formula	symmetry	system	theory	power reflection coefficient at 589 nm [%]	589 nm refractive index	extinction coefficient at 589 nm	193 nm refractive index	extinction coefficient at 193 nm
MgZn7O8	I-4m2	Al-on-Zn substitution (site 2 of 2), on 1 of 14 sublattice sites	GAM	5.061	1.580	0.025	1.956	0.597
BaCoS2O8	C2/m	-	B3PW91	5.152	1.587	0.000	1.742	0.018